A neutral missing yttrium atom (4-fold site) in Y4Ag in I4/mmm, #139 (25-atom cell, Ag-rich) was studied in r²SCAN, where its formation energy E_f equals 1.61 eV. A neutral Ba vacancy in Ba2ZrSnO6 in P4/mmm (30-atom cell, from the pure elements) was studied in r²SCAN, where its formation energy E_f equals 9.89 eV. A neutral fluorine interstitial in Cs2As3 in Fmmm, #69 (30-atom cell, Cs-rich) was studied in r2SCAN+D4 (remark: doubtful: it includes the strain energy of another functional's geometry), where its formation energy E_f equals -3.47 eV. Within r²SCAN, neutral gallium on the indium site (site 3 of 3) in Sc3In3Ga2N8 in Cm, #8 (48-atom cell, from the pure elements) is found to have a formation energy E_f of -0.54 eV. A neutral antimony self-interstitial in CsKSb3 in Fmmm, #69 (30-atom cell, from the pure elements) was studied in HSE (remark: doubtful: it includes the strain energy of another functional's geometry), where its formation energy E_f equals 0.92 eV. Within r²SCAN, a neutral Pd vacancy (next to 8 Pd and 4 Ti) in TiPd6Bi in P4/mmm (32-atom cell, from the pure elements) is found to have a formation energy E_f of 1.81 eV. A neutral missing zirconium atom (site 3 of 3) in Zr3Ta2AlC2 in P3m1, #156 (32-atom cell, from the pure elements) was studied in PET-OMat-S (machine-learned potential), where its formation energy E_f equals 4.26 eV. Within mBEEF, a neutral missing strontium atom (12-fold site) in Sr3Mg2Au4Ga2 in P-3m1, #164 (33-atom cell, from the pure elements) (remark: doubtful: it includes the strain energy of another functional's geometry) is found to have a formation energy E_f of 3.12 eV.